Calculated properties

r2SCAN meta-GGA gives Li2AgPSeS3 (Cm) a formation energy per atom of -0.78 eV atom⁻¹.

MACE-MPA-0 (machine-learned potential) predicts that Zr5Si (R32) has an average volume per atom of 20.8 Å³ per atom.